Relaxed structures from a DFT study of interstitial H near the interface of pseudomorphic In0.5Ga0.5P on GaAs(001)

They can include metastable forms and reference structures, such as a clean host or a free molecule. Learned potentials proposed many of the starting structures, and made any amorphous part.

A periodic cell (As48Ga76HIn20P48, charge -1), relaxed in r2SCAN:
193
Lattice="11.3359 0 0 0 11.3359 0 0 0 33.8213" pbc="T T T"
Ga 2.83 2.835 0.629
Ga 8.496 2.833 0.627
Ga 2.832 8.503 0.626
Ga 8.5 8.502 0.63
Ga 0 0.002 0.663
Ga 5.669 0.006 0.66
Ga 5.667 5.671 0.662
Ga 11.334 5.669 0.66
As 9.925 4.23 2.048
As 4.261 9.902 2.048
As 1.403 1.441 2.06
As 7.073 1.439 2.061
As 4.262 4.229 2.054
As 1.403 7.109 2.055
As 7.071 7.109 2.06
As 9.929 9.898 2.056
Ga 2.839 0.002 3.457
Ga 5.664 2.837 3.503
Ga 11.318 2.833 3.495
Ga 2.834 5.668 3.452
Ga 8.499 5.662 3.457
Ga 5.668 8.518 3.495
Ga 11.334 8.503 3.5
Ga 8.504 11.333 3.464
As 4.262 1.391 4.89
As 9.905 1.412 4.896
As 7.107 4.242 4.89
As 1.409 4.259 4.872
As 4.245 7.088 4.872
As 9.911 7.074 4.886
As 1.423 9.929 4.886
As 7.085 9.935 4.896
Ga 11.332 0.001 6.309
Ga 2.823 2.818 6.269
Ga 0 5.67 6.311
Ga 5.683 5.678 6.274
Ga 2.831 8.5 6.308
Ga 8.5 8.504 6.305
Ga 5.737 0.055 6.363
Ga 8.445 2.763 6.36
As 4.204 4.295 7.619
As 1.417 1.419 7.721
As 9.916 4.233 7.696
As 1.397 7.104 7.726
As 7.082 7.085 7.722
As 4.266 9.92 7.696
As 9.902 9.934 7.721
As 6.957 1.544 7.851
Ga 8.444 0.056 9.074
Ga 11.325 2.838 9.141
Ga 2.839 5.661 9.127
Ga 8.533 5.67 9.12
Ga 5.662 8.511 9.141
Ga 11.317 8.518 9.132
Ga 2.829 11.303 9.119
Ga 5.248 3.251 9.551
As 9.921 1.392 10.542
H 4.292 4.211 10.499
As 4.255 7.091 10.55
As 7.109 9.914 10.542
As 4.219 1.315 10.595
As 1.41 4.243 10.55
As 7.186 4.278 10.594
As 9.926 7.091 10.556
As 1.41 9.908 10.556
Ga 0.005 -0.001 11.969
Ga 2.849 2.821 11.958
Ga 8.545 2.812 11.98
Ga 5.677 5.648 11.951
Ga 0.001 5.657 11.961
Ga 2.842 8.499 11.965
Ga 8.499 8.494 11.973
Ga 5.688 11.291 11.976
As 1.412 1.414 13.401
As 7.092 1.405 13.386
As 4.251 4.251 13.398
As 9.925 4.257 13.406
As 1.429 7.068 13.386
As 7.081 7.083 13.4
As 4.246 9.914 13.406
As 9.916 9.922 13.387
Ga 2.826 0.001 14.822
Ga 0.001 2.827 14.798
Ga 5.668 2.831 14.785
Ga 2.842 5.657 14.827
Ga 8.498 5.674 14.822
Ga 0.005 8.495 14.776
Ga 5.672 8.498 14.797
Ga 8.502 11.333 14.822
As 4.264 1.433 16.224
As 9.925 1.435 16.231
As 1.408 4.226 16.231
As 7.077 4.225 16.224
As 4.263 7.102 16.23
As 9.935 7.104 16.223
As 1.405 9.89 16.223
As 7.074 9.899 16.23
Ga 5.668 -0.001 17.625
Ga 0.001 5.665 17.622
Ga 5.669 5.662 17.621
Ga 0 11.331 17.619
Ga 2.838 2.831 17.655
Ga 8.5 2.832 17.658
Ga 2.834 8.498 17.655
Ga 8.505 8.5 17.652
P 1.474 1.328 18.951
P 7.139 1.332 18.957
P 4.197 4.333 18.956
P 9.863 4.334 18.955
P 1.472 6.998 18.955
P 7.142 6.998 18.951
P 4.194 10.002 18.955
P 9.864 10.002 18.954
In 0.001 2.831 20.362
In 5.667 2.833 20.368
Ga 2.834 5.666 20.386
Ga 8.502 5.667 20.385
In 0 8.5 20.364
In 5.669 8.499 20.362
Ga 2.833 11.334 20.386
Ga 8.502 11.335 20.385
P 4.118 1.43 21.796
P 9.788 1.431 21.794
P 1.547 4.235 21.794
P 7.215 4.237 21.795
P 4.12 7.098 21.794
P 9.787 7.099 21.795
P 1.547 9.904 21.795
P 7.215 9.903 21.794
In -0.001 0 23.199
In 5.667 -0.001 23.199
Ga 2.833 2.833 23.224
Ga 8.502 2.834 23.223
In -0.001 5.667 23.199
In 5.667 5.668 23.2
Ga 2.834 8.502 23.223
Ga 8.501 8.502 23.223
P 1.532 1.417 24.632
P 7.201 1.417 24.631
P 4.132 4.251 24.632
P 9.801 4.251 24.632
P 1.533 7.085 24.631
P 7.201 7.086 24.632
P 4.133 9.919 24.632
P 9.8 9.919 24.632
Ga 2.833 0 26.045
Ga 8.501 0.001 26.046
Ga 2.833 5.669 26.045
Ga 8.501 5.668 26.046
In 5.667 2.834 26.059
In 11.334 2.835 26.06
In -0.001 8.502 26.059
In 5.667 8.503 26.06
P 4.132 1.405 27.47
P 9.8 1.405 27.47
P 1.532 4.265 27.47
P 7.201 4.264 27.47
P 4.132 7.074 27.47
P 9.8 7.073 27.47
P 1.533 9.932 27.47
P 7.2 9.933 27.47
In 5.667 0.002 28.921
In 11.335 0.001 28.92
Ga 2.832 2.835 28.867
Ga 8.5 2.835 28.869
In 5.667 5.67 28.92
In 11.334 5.669 28.92
Ga 2.832 8.503 28.868
Ga 8.5 8.503 28.868
P 1.546 1.446 30.308
P 7.214 1.445 30.309
P 4.118 4.226 30.306
P 9.786 4.225 30.308
P 1.546 7.114 30.308
P 7.214 7.114 30.308
P 4.118 9.893 30.308
P 9.786 9.893 30.307
Ga 2.833 0.002 31.707
Ga 8.501 0.001 31.707
Ga 2.833 5.669 31.706
Ga 8.5 5.669 31.707
In 5.665 2.837 31.754
In 11.334 2.835 31.755
In 5.667 8.504 31.755
In 11.334 8.504 31.755
P 4.187 1.329 33.148
P 9.856 1.327 33.15
P 1.477 4.344 33.148
P 7.143 4.344 33.148
P 4.188 6.995 33.148
P 9.855 6.996 33.148
P 1.477 10.012 33.148
P 7.146 10.011 33.15

A periodic cell (As48Ga76HIn20P48, charge +1), relaxed in HSE06:
193
Lattice="11.3359 0 0 0 11.3359 0 0 0 33.8213" pbc="T T T"
Ga 5.662 0.006 0.626
Ga 11.328 0.007 0.627
Ga 2.825 2.843 0.589
Ga 8.495 2.84 0.595
Ga 5.661 5.675 0.627
Ga 11.329 5.675 0.626
Ga 2.828 8.509 0.595
Ga 8.495 8.509 0.593
As 1.398 1.45 2.029
As 7.066 1.444 2.033
As 4.249 4.239 2.029
As 9.922 4.239 2.032
As 1.399 7.113 2.032
As 7.066 7.116 2.031
As 4.255 9.907 2.033
As 9.919 9.906 2.031
Ga 2.827 0.015 3.413
Ga 8.493 0.006 3.422
Ga 2.827 5.678 3.419
Ga 8.493 5.678 3.416
Ga 5.653 2.841 3.455
Ga 11.326 2.841 3.461
Ga 5.662 8.511 3.463
Ga 11.326 8.511 3.458
As 4.238 1.417 4.867
As 9.903 1.418 4.865
As 1.415 4.266 4.863
As 7.07 4.27 4.851
As 4.237 7.088 4.865
As 9.902 7.089 4.862
As 1.411 9.947 4.851
As 7.08 9.936 4.869
Ga 5.659 0.009 6.283
Ga 11.324 0.005 6.274
Ga 2.825 2.843 6.271
Ga 8.469 2.839 6.254
Ga 5.663 5.68 6.274
Ga 11.326 5.678 6.264
Ga 2.829 8.535 6.254
Ga 8.493 8.511 6.277
As 1.415 1.419 7.7
As 7.074 1.427 7.708
As 4.251 4.252 7.7
As 9.878 4.267 7.669
As 1.399 7.128 7.669
As 7.073 7.096 7.702
As 4.243 9.928 7.708
As 9.91 9.929 7.703
Ga 11.248 2.793 9.043
Ga 2.876 5.757 9.043
Ga 8.494 0.005 9.121
Ga 5.682 2.861 9.126
Ga 8.488 5.681 9.117
Ga 5.663 8.51 9.121
Ga 11.323 8.516 9.117
Ga 2.807 11.321 9.126
As 1.195 4.472 10.32
As 4.298 1.372 10.53
As 9.887 7.12 10.542
As 7.09 9.912 10.544
As 9.913 1.415 10.558
As 7.099 4.251 10.553
As 4.255 7.094 10.557
As 1.415 9.902 10.554
H 2.079 3.584 11.194
Ga 8.502 2.83 11.983
Ga 5.692 5.673 11.954
Ga 11.26 5.744 12.014
Ga 2.838 8.502 11.984
Ga 8.489 8.515 11.985
Ga 5.703 11.3 11.987
Ga 11.33 11.311 11.955
Ga 3.154 2.514 12.314
As 7.101 1.402 13.404
As 9.914 4.25 13.403
As 1.431 7.076 13.403
As 7.093 7.073 13.402
As 4.252 9.917 13.405
As 9.918 9.924 13.402
As 1.391 1.345 13.458
As 4.307 4.29 13.455
Ga 0.001 2.85 14.83
Ga 5.716 2.82 14.85
Ga 0.002 8.497 14.808
Ga 5.674 8.493 14.81
Ga 2.818 5.668 14.875
Ga 8.507 5.666 14.852
Ga 2.848 11.286 14.895
Ga 8.511 11.33 14.853
As 4.27 1.43 16.249
As 9.936 1.433 16.244
As 4.267 7.101 16.244
As 9.934 7.103 16.241
As 7.079 9.892 16.239
As 1.411 4.224 16.259
As 7.098 4.232 16.264
As 1.402 9.871 16.265
Ga 2.844 2.824 17.694
Ga 8.517 2.827 17.698
Ga -0.001 5.669 17.658
Ga 5.671 5.664 17.658
Ga 2.841 8.487 17.699
Ga 8.505 8.499 17.683
Ga 0.004 11.333 17.657
Ga 5.678 11.326 17.656
P 1.476 1.331 18.975
P 7.145 1.331 18.974
P 4.202 4.327 18.976
P 9.873 4.329 18.98
P 1.473 6.995 18.98
P 7.143 7.002 18.972
P 4.202 9.994 18.974
P 9.867 9.996 18.972
In 0.007 2.83 20.396
In 5.673 2.829 20.393
Ga 2.837 5.661 20.416
Ga 8.504 5.666 20.412
In 0.002 8.5 20.393
In 5.673 8.498 20.394
Ga 2.839 11.331 20.412
Ga 8.506 11.331 20.413
P 4.128 1.427 21.806
P 9.796 1.428 21.806
P 1.546 4.235 21.811
P 7.212 4.237 21.806
P 4.127 7.095 21.807
P 9.795 7.097 21.807
P 1.544 9.904 21.806
P 7.213 9.904 21.808
Ga 2.837 2.831 23.239
Ga 8.504 2.833 23.236
In 0.001 5.667 23.216
In 5.669 5.666 23.216
Ga 2.835 8.5 23.236
Ga 8.503 8.501 23.238
In 0.002 11.334 23.216
In 5.669 11.334 23.216
P 1.529 1.417 24.636
P 7.197 1.418 24.635
P 4.138 4.25 24.637
P 9.806 4.251 24.636
P 1.529 7.086 24.636
P 7.197 7.086 24.636
P 4.138 9.918 24.636
P 9.806 9.919 24.636
Ga 2.833 0.001 26.048
Ga 8.501 0.001 26.047
Ga 2.833 5.669 26.047
Ga 8.501 5.669 26.047
In -0.001 2.835 26.061
In 5.668 2.834 26.061
In -0.001 8.502 26.061
In 5.667 8.502 26.061
P 4.136 1.408 27.466
P 9.804 1.408 27.466
P 1.527 4.265 27.465
P 7.195 4.265 27.465
P 4.136 7.076 27.466
P 9.803 7.076 27.466
P 1.527 9.933 27.465
P 7.195 9.933 27.465
In 5.665 0.003 28.906
In 11.333 0.003 28.905
Ga 2.831 2.837 28.858
Ga 8.499 2.837 28.857
In 5.665 5.671 28.905
In 11.333 5.671 28.905
Ga 2.831 8.505 28.857
Ga 8.499 8.505 28.858
P 1.538 1.446 30.294
P 7.206 1.446 30.294
P 4.12 4.231 30.295
P 9.788 4.231 30.294
P 1.538 7.115 30.294
P 7.206 7.114 30.294
P 4.12 9.899 30.295
P 9.788 9.899 30.295
Ga 2.829 0.005 31.683
Ga 8.497 0.005 31.683
In 5.663 2.839 31.727
In 11.33 2.839 31.725
Ga 2.829 5.674 31.682
Ga 8.497 5.673 31.683
In 5.663 8.507 31.726
In 11.331 8.507 31.727
P 4.185 1.337 33.127
P 9.853 1.337 33.127
P 1.468 4.345 33.124
P 7.138 4.344 33.128
P 4.185 7.006 33.127
P 9.853 7.005 33.127
P 1.47 10.012 33.128
P 7.137 10.012 33.126

A periodic cell (As48Ga76HIn20P48, net moment 1 μB), relaxed in HSE06:
193
Lattice="11.3359 0 0 0 11.3359 0 0 0 33.8213" pbc="T T T"
Ga 5.659 0.009 0.632
Ga 11.325 0.011 0.632
Ga 8.491 2.844 0.603
Ga 2.818 2.85 0.588
Ga 5.657 5.678 0.632
Ga 11.325 5.679 0.634
Ga 2.825 8.513 0.603
Ga 8.491 8.513 0.595
As 7.061 1.448 2.036
As 1.392 1.461 2.025
As 4.238 4.244 2.025
As 9.916 4.244 2.037
As 1.393 7.119 2.036
As 7.062 7.122 2.029
As 4.251 9.912 2.036
As 9.914 9.911 2.029
Ga 2.823 0.03 3.414
Ga 8.49 0.009 3.43
Ga 2.82 5.682 3.43
Ga 8.485 5.685 3.425
Ga 5.638 2.845 3.456
Ga 11.322 2.848 3.471
Ga 5.659 8.514 3.471
Ga 11.32 8.519 3.466
As 7.046 4.28 4.841
As 1.401 9.971 4.842
As 4.233 1.422 4.873
As 9.896 1.424 4.867
As 1.409 4.272 4.872
As 4.231 7.095 4.867
As 9.896 7.095 4.864
As 7.076 9.941 4.873
Ga 8.445 2.848 6.242
Ga 2.82 8.559 6.242
Ga 5.655 0.013 6.298
Ga 11.324 0.021 6.291
Ga 2.82 2.848 6.29
Ga 5.648 5.681 6.291
Ga 11.318 5.686 6.282
Ga 8.488 8.516 6.29
As 9.848 4.264 7.646
As 1.402 7.159 7.646
As 1.411 1.43 7.72
As 7.073 1.434 7.71
As 4.24 4.255 7.72
As 7.066 7.098 7.708
As 4.237 9.93 7.71
As 9.909 9.936 7.708
Ga 11.235 2.833 9.042
Ga 2.837 5.771 9.042
Ga 2.828 0.003 9.149
Ga 8.495 0.014 9.134
Ga 5.665 2.841 9.148
Ga 8.486 5.679 9.124
Ga 5.655 8.51 9.133
Ga 11.325 8.518 9.124
As 1.09 4.578 10.232
As 9.873 7.134 10.542
As 7.088 9.914 10.548
As 4.312 1.359 10.565
As 9.925 1.422 10.56
As 7.091 4.25 10.559
As 4.249 7.083 10.559
As 1.416 9.911 10.559
H 2.081 3.569 11.187
Ga 8.505 2.83 11.983
Ga 5.674 5.656 11.98
Ga 11.254 5.751 11.989
Ga 2.838 8.5 11.984
Ga 8.483 8.521 11.978
Ga 0.012 11.329 11.981
Ga 5.703 11.301 11.987
Ga 3.035 2.628 12.185
As 7.108 1.396 13.408
As 9.928 4.246 13.4
As 1.435 7.063 13.399
As 7.099 7.067 13.4
As 4.259 9.91 13.409
As 9.923 9.918 13.401
As 1.434 1.332 13.472
As 4.318 4.248 13.467
Ga 0.022 2.823 14.809
Ga 5.724 2.817 14.847
Ga 8.514 5.654 14.845
Ga 0.013 8.489 14.802
Ga 5.679 8.483 14.805
Ga 8.521 11.325 14.848
Ga 2.845 5.647 14.852
Ga 2.85 11.277 14.894
As 4.28 1.42 16.249
As 9.947 1.429 16.245
As 1.419 4.217 16.249
As 4.272 7.09 16.245
As 9.941 7.094 16.238
As 7.085 9.886 16.239
As 7.114 4.22 16.272
As 1.413 9.854 16.274
Ga 0.01 5.658 17.648
Ga 5.681 5.655 17.649
Ga 0.013 11.322 17.649
Ga 2.851 2.818 17.681
Ga 8.533 2.821 17.697
Ga 2.848 8.471 17.698
Ga 8.513 8.491 17.674
Ga 5.684 11.32 17.651
P 1.484 1.323 18.973
P 7.154 1.323 18.976
P 4.209 4.32 18.974
P 9.886 4.324 18.985
P 1.48 6.982 18.985
P 7.151 6.995 18.972
P 4.21 9.985 18.976
P 9.873 9.989 18.973
In 0.018 2.821 20.391
In 5.68 2.821 20.384
Ga 2.845 5.65 20.413
Ga 8.513 5.66 20.407
In 0.009 8.492 20.384
In 5.681 8.49 20.388
Ga 2.846 11.324 20.406
Ga 8.513 11.324 20.408
P 4.134 1.422 21.807
P 9.802 1.422 21.808
P 1.553 4.226 21.815
P 7.218 4.23 21.806
P 4.134 7.089 21.808
P 9.801 7.092 21.808
P 1.55 9.897 21.806
P 7.218 9.897 21.81
Ga 2.844 2.824 23.238
Ga 8.509 2.828 23.232
In 0.007 5.661 23.211
In 5.675 5.66 23.212
Ga 2.841 8.495 23.233
Ga 8.509 8.495 23.235
In 0.008 11.328 23.211
In 5.675 11.328 23.211
P 1.534 1.412 24.638
P 7.202 1.414 24.636
P 4.144 4.247 24.638
P 9.81 4.247 24.637
P 1.533 7.081 24.636
P 7.201 7.081 24.637
P 4.142 9.915 24.636
P 9.81 9.915 24.637
Ga 2.837 5.665 26.046
Ga 8.504 5.665 26.046
Ga 2.837 11.333 26.047
Ga 8.505 11.334 26.046
In 0.003 2.83 26.058
In 5.672 2.83 26.06
In 0.003 8.498 26.059
In 5.671 8.498 26.059
P 4.138 1.406 27.467
P 9.806 1.407 27.466
P 1.529 4.263 27.466
P 7.197 4.263 27.466
P 4.138 7.074 27.466
P 9.805 7.074 27.466
P 1.528 9.931 27.466
P 7.197 9.931 27.466
In 5.666 0.001 28.907
In 11.334 0.001 28.907
Ga 2.832 2.836 28.859
Ga 8.5 2.836 28.858
In 5.666 5.669 28.907
In 11.334 5.669 28.906
Ga 2.832 8.504 28.858
Ga 8.5 8.504 28.859
P 1.537 1.447 30.295
P 7.205 1.447 30.294
P 4.12 4.232 30.296
P 9.786 4.232 30.294
P 1.537 7.117 30.293
P 7.205 7.114 30.295
P 4.119 9.899 30.295
P 9.788 9.899 30.295
Ga 2.828 0.006 31.687
Ga 8.495 0.007 31.685
In 5.662 2.84 31.731
In 11.327 2.84 31.728
Ga 2.827 5.677 31.684
Ga 8.495 5.673 31.687
In 5.661 8.507 31.73
In 11.331 8.508 31.731
P 4.182 1.34 33.127
P 9.849 1.341 33.128
P 7.135 4.346 33.129
P 1.462 4.352 33.121
P 4.181 7.009 33.128
P 9.85 7.008 33.127
P 1.468 10.015 33.129
P 7.134 10.015 33.124

A periodic cell (As48Ga76HIn20P48, net moment 1 μB), relaxed in HSE06:
193
Lattice="11.3359 0 0 0 11.3359 0 0 0 33.8213" pbc="T T T"
Ga 2.829 2.834 0.608
Ga 8.497 2.832 0.609
Ga 5.664 5.667 0.643
Ga 11.334 5.664 0.635
Ga 2.83 8.501 0.609
Ga 8.497 8.501 0.608
Ga 5.664 11.335 0.638
Ga 11.331 11.335 0.643
As 1.401 1.439 2.044
As 7.067 1.436 2.042
As 4.254 4.23 2.044
As 9.929 4.229 2.039
As 1.402 7.101 2.039
As 7.07 7.107 2.044
As 4.258 9.9 2.042
As 9.923 9.897 2.044
Ga 2.831 0.004 3.437
Ga 8.494 -0.001 3.438
Ga 2.829 5.67 3.441
Ga 8.505 5.669 3.432
Ga 5.659 2.831 3.478
Ga 11.329 2.834 3.482
Ga 5.663 8.505 3.479
Ga 11.33 8.494 3.473
As 4.237 1.412 4.884
As 9.906 1.406 4.877
As 1.417 4.259 4.88
As 7.093 4.256 4.861
As 4.244 7.08 4.877
As 9.909 7.077 4.88
As 1.419 9.919 4.861
As 7.083 9.928 4.881
Ga 5.661 0.002 6.302
Ga 2.824 2.839 6.307
Ga 8.486 2.83 6.289
Ga 5.68 5.666 6.278
Ga 11.332 5.667 6.299
Ga 2.833 8.513 6.289
Ga 8.496 8.503 6.298
Ga 11.333 11.319 6.278
As 1.391 1.4 7.698
As 7.071 1.423 7.724
As 4.265 4.269 7.697
As 9.888 4.262 7.708
As 1.399 7.113 7.707
As 7.074 7.09 7.714
As 4.242 9.926 7.724
As 9.911 9.923 7.714
Ga 2.821 0.013 9.145
Ga 5.65 2.841 9.144
Ga 11.256 2.788 9.092
Ga 2.875 5.744 9.092
Ga 8.484 5.678 9.142
Ga 5.666 8.511 9.136
Ga 11.321 8.515 9.142
Ga 8.488 11.333 9.136
H 2.549 3.115 9.49
As 1.592 4.07 10.385
As 4.264 1.401 10.578
As 9.894 1.407 10.574
As 7.079 4.247 10.562
As 4.259 7.107 10.574
As 9.921 7.08 10.555
As 1.413 9.917 10.563
As 7.093 9.904 10.562
Ga 8.49 2.834 11.995
Ga 0.011 5.65 11.962
Ga 5.668 5.665 11.979
Ga 2.829 8.509 11.995
Ga 8.508 8.49 11.984
Ga 5.682 11.317 11.976
Ga 11.333 11.33 11.979
Ga 2.88 2.783 12.07
As 1.406 1.389 13.431
As 7.087 1.399 13.408
As 4.26 4.269 13.431
As 9.916 4.253 13.401
As 1.424 7.068 13.4
As 7.091 7.071 13.403
As 4.25 9.925 13.408
As 9.914 9.92 13.403
Ga 5.676 2.826 14.816
Ga 11.325 2.833 14.813
Ga 8.501 5.66 14.845
Ga 0.001 8.495 14.801
Ga 5.668 8.495 14.803
Ga 8.503 11.33 14.846
Ga 2.83 5.673 14.857
Ga 2.836 11.321 14.859
As 4.261 1.434 16.245
As 9.927 1.431 16.247
As 1.404 4.225 16.244
As 7.077 4.224 16.249
As 4.264 7.104 16.247
As 9.93 7.101 16.238
As 1.404 9.887 16.248
As 7.073 9.892 16.24
Ga 5.666 5.662 17.647
Ga 11.334 5.664 17.645
Ga 0 11.331 17.647
Ga 5.668 11.33 17.645
Ga 2.832 2.83 17.679
Ga 8.502 2.828 17.683
Ga 2.834 8.496 17.683
Ga 8.501 8.496 17.674
P 1.47 1.331 18.973
P 7.137 1.33 18.973
P 4.194 4.327 18.974
P 9.865 4.328 18.974
P 1.469 6.998 18.973
P 7.139 6.999 18.971
P 4.196 9.996 18.973
P 9.863 9.995 18.971
In -0.001 2.83 20.385
In 5.666 2.829 20.384
Ga 2.831 5.663 20.406
Ga 8.5 5.664 20.405
In 5.667 8.497 20.384
In 11.334 8.497 20.384
Ga 2.833 11.332 20.406
Ga 8.5 11.33 20.405
P 4.123 1.427 21.808
P 9.791 1.426 21.806
P 1.54 4.233 21.808
P 7.208 4.233 21.806
P 4.124 7.094 21.806
P 9.791 7.094 21.807
P 1.54 9.901 21.806
P 7.208 9.9 21.807
Ga 2.832 2.83 23.235
Ga 8.499 2.83 23.233
In 5.666 5.664 23.211
In 11.333 5.664 23.212
Ga 2.832 8.498 23.233
Ga 8.5 8.498 23.234
In 5.666 11.331 23.211
In 11.334 11.332 23.211
P 1.526 1.413 24.638
P 7.195 1.413 24.637
P 4.136 4.247 24.638
P 9.803 4.247 24.637
P 1.527 7.082 24.637
P 7.195 7.081 24.638
P 4.136 9.915 24.637
P 9.803 9.915 24.638
Ga 2.831 5.665 26.049
Ga 8.499 5.664 26.048
Ga 2.831 11.332 26.048
Ga 8.499 11.333 26.048
In 5.665 2.83 26.061
In 11.333 2.831 26.061
In 5.665 8.498 26.061
In 11.333 8.498 26.061
P 4.135 1.403 27.469
P 9.803 1.403 27.469
P 1.526 4.259 27.469
P 7.194 4.259 27.469
P 4.135 7.071 27.469
P 9.803 7.071 27.469
P 1.526 9.927 27.469
P 7.194 9.927 27.469
Ga 2.83 2.831 28.863
Ga 8.498 2.831 28.863
In 5.665 5.665 28.91
In 11.332 5.665 28.911
Ga 2.83 8.499 28.863
Ga 8.498 8.499 28.863
In 5.664 11.333 28.911
In 11.332 11.333 28.91
P 1.538 1.439 30.299
P 7.207 1.44 30.301
P 4.122 4.224 30.299
P 9.789 4.224 30.3
P 1.539 7.108 30.3
P 7.207 7.107 30.3
P 4.121 9.892 30.301
P 9.79 9.892 30.3
In 5.664 2.833 31.737
In 11.331 2.83 31.736
Ga 2.831 5.666 31.692
Ga 8.498 5.666 31.693
In 5.664 8.499 31.736
In 11.332 8.5 31.737
Ga 2.829 11.334 31.693
Ga 8.498 11.334 31.692
P 4.187 1.33 33.135
P 9.855 1.329 33.136
P 1.473 4.335 33.131
P 7.139 4.336 33.136
P 4.188 6.997 33.136
P 9.855 6.997 33.135
P 1.471 10.004 33.136
P 7.14 10.004 33.133

A periodic cell (As48Ga76HIn20P48, charge -1), relaxed in HSE06:
193
Lattice="11.3359 0 0 0 11.3359 0 0 0 33.8213" pbc="T T T"
Ga 0.002 0.005 0.647
Ga 5.671 0.006 0.65
Ga 2.837 2.84 0.617
Ga 8.504 2.838 0.616
Ga 0.003 5.674 0.65
Ga 5.67 5.673 0.643
Ga 2.835 8.507 0.616
Ga 8.503 8.506 0.617
As 1.408 1.443 2.045
As 7.078 1.443 2.049
As 4.266 4.237 2.044
As 9.932 4.235 2.047
As 1.409 7.112 2.049
As 7.074 7.108 2.044
As 4.263 9.904 2.047
As 9.933 9.904 2.045
Ga 2.836 0.007 3.449
Ga 2.841 5.675 3.449
Ga 8.501 5.672 3.447
Ga 8.508 0.004 3.451
Ga 0.004 2.839 3.49
Ga 5.672 2.844 3.489
Ga 0.001 8.51 3.491
Ga 5.669 8.504 3.487
As 4.249 1.419 4.877
As 9.919 1.414 4.885
As 1.429 4.264 4.877
As 7.096 4.263 4.886
As 4.247 7.086 4.886
As 9.91 7.084 4.877
As 1.424 9.935 4.885
As 7.094 9.925 4.877
Ga 0.006 0.009 6.317
Ga 5.676 0.007 6.294
Ga 2.846 2.848 6.307
Ga 8.501 2.829 6.314
Ga 0.005 5.679 6.294
Ga 5.67 5.673 6.308
Ga 2.826 8.503 6.314
Ga 8.503 8.506 6.311
As 1.426 1.431 7.727
As 7.078 1.412 7.719
As 4.261 4.26 7.72
As 9.936 4.254 7.705
As 1.407 7.082 7.719
As 7.087 7.091 7.729
As 4.253 9.937 7.705
As 9.923 9.924 7.725
Ga 8.5 0.005 9.147
Ga 8.544 5.684 9.137
Ga 0.003 8.503 9.146
Ga 5.681 8.546 9.136
Ga 2.845 0.009 9.154
Ga 0.006 2.848 9.153
Ga 5.677 2.856 9.167
Ga 2.854 5.679 9.168
As 7.192 4.211 10.525
As 4.209 7.198 10.524
As 4.259 1.418 10.572
As 9.933 1.413 10.563
As 1.413 4.26 10.572
H 4.316 4.322 10.599
As 9.918 7.11 10.578
As 1.408 9.933 10.563
As 7.105 9.918 10.578
Ga 5.272 5.278 11.579
Ga 2.844 2.847 11.998
Ga 8.545 2.829 12.001
Ga 11.327 5.67 11.978
Ga 8.434 8.436 12.046
Ga 2.825 8.548 12.002
Ga 5.667 11.329 11.978
Ga 11.318 11.321 11.988
As 6.944 6.931 13.271
As 1.408 1.396 13.398
As 7.092 1.413 13.4
As 9.917 4.275 13.426
As 1.424 7.082 13.401
As 4.261 9.931 13.426
As 9.889 9.905 13.395
As 4.205 4.224 13.501
Ga 5.723 8.443 14.739
Ga 2.829 0.003 14.84
Ga 0.002 2.831 14.797
Ga 5.682 2.826 14.83
Ga 8.442 5.727 14.78
Ga 11.326 8.501 14.795
Ga 8.497 11.328 14.837
Ga 2.821 5.686 14.876
As 9.925 1.438 16.237
As 7.089 4.243 16.238
As 4.273 7.126 16.239
As 9.914 7.099 16.225
As 1.402 9.895 16.237
As 7.062 9.882 16.224
As 4.261 1.429 16.251
As 1.393 4.229 16.253
Ga 11.333 0 17.632
Ga 5.664 5.667 17.628
Ga 11.316 5.669 17.634
Ga 5.665 11.319 17.633
Ga 2.834 2.836 17.671
Ga 8.5 2.838 17.666
Ga 2.835 8.504 17.667
Ga 8.501 8.504 17.656
P 1.469 1.335 18.969
P 7.136 1.331 18.962
P 4.196 4.335 18.97
P 9.858 4.332 18.977
P 1.465 7.002 18.963
P 7.138 7.004 18.965
P 4.193 9.998 18.977
P 9.862 10.001 18.966
Ga 2.832 0.001 20.398
Ga 8.5 0.001 20.393
In -0.001 2.834 20.375
In 5.668 2.832 20.369
Ga 2.829 5.67 20.393
Ga 8.495 5.67 20.397
In 5.668 8.498 20.374
In 11.334 8.502 20.37
P 4.124 1.434 21.805
P 9.791 1.432 21.804
P 1.541 4.238 21.805
P 7.206 4.236 21.804
P 4.123 7.099 21.805
P 9.792 7.101 21.803
P 1.539 9.905 21.804
P 7.209 9.905 21.803
In 5.667 0.001 23.203
In 11.334 0.001 23.203
Ga 2.833 2.836 23.228
Ga 8.5 2.836 23.227
In 5.665 5.668 23.204
In 11.334 5.67 23.203
Ga 2.832 8.503 23.227
Ga 8.501 8.504 23.227
P 1.528 1.418 24.636
P 7.196 1.418 24.636
P 4.137 4.253 24.638
P 9.805 4.253 24.636
P 1.528 7.086 24.636
P 7.196 7.086 24.635
P 4.137 9.921 24.636
P 9.805 9.921 24.637
Ga 2.833 0.003 26.045
Ga 8.501 0.003 26.046
Ga 2.833 5.671 26.046
Ga 8.501 5.67 26.045
In -0.001 2.837 26.057
In 5.668 2.836 26.058
In 0 8.505 26.058
In 5.668 8.504 26.057
P 4.138 1.409 27.469
P 9.806 1.409 27.469
P 1.529 4.264 27.469
P 7.197 4.265 27.469
P 4.138 7.077 27.469
P 9.806 7.077 27.468
P 1.529 9.933 27.469
P 7.197 9.932 27.469
In 0.001 0.004 28.912
In 5.668 0.003 28.911
Ga 2.834 2.837 28.864
Ga 8.503 2.837 28.864
In 0 5.672 28.911
In 5.669 5.672 28.911
Ga 2.834 8.506 28.864
Ga 8.502 8.505 28.864
P 1.543 1.446 30.301
P 7.211 1.445 30.3
P 4.126 4.23 30.301
P 9.794 4.23 30.301
P 1.543 7.114 30.3
P 7.211 7.114 30.301
P 4.126 9.898 30.301
P 9.794 9.898 30.301
Ga 2.836 0.005 31.697
Ga 8.503 0.004 31.697
In 0.002 2.839 31.742
In 5.669 2.838 31.741
Ga 2.835 5.673 31.696
Ga 8.504 5.672 31.697
In 0.001 8.506 31.741
In 5.669 8.507 31.741
P 4.194 1.335 33.138
P 9.861 1.335 33.136
P 1.478 4.343 33.138
P 7.147 4.341 33.136
P 4.192 7.004 33.136
P 9.861 7.003 33.138
P 1.478 10.01 33.136
P 7.146 10.01 33.138
